With SOGGA11, we obtain for Pd4YCa3 (P4/mmm, tetragonal) a density of states within about 0.4 eV of the Fermi level of 0.410 states/eV per atom.